Simulation summary

Mg2Mo3O8 (space group P63mc) / hybrid DFT (HSE06) / calculated least direct gap 3.04 eV / density 5.46 g/cm³
Co2CaGeO6 (space group C2/m, monoclinic) / hybrid DFT (HSE06) / calculated least direct gap 4.86 eV / calculated band gap with spin-orbit coupling 4.78 eV
SnIn2CdP4 (space group P-42m, tetragonal) / hybrid DFT (HSE06) / calculated least direct gap 1.02 eV
CsMoOBr2F3 (space group C2/m) / hybrid DFT (HSE06) / calculated least direct gap 2.32 eV
Li6RbSbO6 (space group R-3m, rhombohedral) / hybrid DFT (HSE06) / calculated least direct gap 5.21 eV
Ba2Ge2Te5 (space group Pna2_1, orthorhombic) / r2SCAN+rVV10 / calculated least direct gap 1.05 eV
rock-salt PbSe (space group Fm-3m, cubic) / hybrid DFT (HSE06) / calculated least direct gap 0.79 eV / calculated band gap with spin-orbit coupling 0.22 eV [measured: smallest direct gap 0.29 eV (rocksalt, 300 K), band gap 0.27 eV (approximate)]
Ti2GdTlO6 (space group Pmc2_1, orthorhombic) / hybrid DFT (HSE06) / calculated least direct gap 2.58 eV / calculated band gap with spin-orbit coupling 2.15 eV
hexagonal AlYO3 (space group P6_3/mmc, hexagonal) / hybrid DFT (HSE06) / calculated least direct gap 5.70 eV
Bi2MgO4 (space group P42/mbc) / hybrid DFT (HSE06) / calculated least direct gap 3.38 eV
SO2 (space group Aea2, orthorhombic) / HSE06+D3 / calculated least direct gap 5.04 eV / density 1.96 g/cm³ / energy above competing phases -21 meV/atom [measured: SO2 (phase not stated): density 1.928 g/cm³ (82 K)]
RuAgO4 (space group I4_1/a, tetragonal) / hybrid DFT (HSE06) / calculated least direct gap 0.77 eV